HSE predicts that Au on Zn's site in wurtzite ZnO [P63mc] (in its lowest form at each charge) (remark: it may have changed its form; not checked against measurements) has a Fermi level above E<sub>V</sub> at which the stable charge state changes between +1 and 0, with -2% biaxial strain in the (001) plane of 0.781 eV.